Simulation summary

## HfNb2VC4 in I4/mmm, (100) surface, 8.9 Å film
DFT (PBEsol) results
density of states within about 0.2 eV of the Fermi energy: 0.315 states/eV per atom

## MgInSnBi in P4mm, (110) facet, 7.3 Å slab
r2SCAN meta-GGA results
density of states within about 0.2 eV of the Fermi energy: 0.511 states/eV per atom

## Rb₂AcOsO₆ in Fm-3m
r2SCAN meta-GGA results
density of states within about 0.2 eV of the Fermi energy: 0.510 states/eV per atom

## Ag₈Sb in I4/mmm, (110) facet, 12.3 Å slab
r2SCAN+SOC results
density of states within about 0.2 eV of the Fermi energy: 0.307 states/eV per atom